Simulation summary

crystal & symmetry & case & functional & result \\
\hline
Ba5Mg18Si13 & P-62m & (11-20) surface, ending in Mg over 2 Si and 2 Mg and, on the other side, ending in Ba over 2 Mg, 2 Si, 2 Si and 2 Mg & r²SCAN & mean surface energy 0.84 J/m²; mean tensile surface stress averaged over directions 0.5 N/m \\
Ba2Cu2ThS5 & C2/m & (001) surface, ending in S over Th and, on the other side, ending in Cu over BaS & r²SCAN & mean surface energy 0.68 J/m²; filled surface states above valence top 0.51 eV; mean tensile surface stress averaged over directions -0.1 N/m \\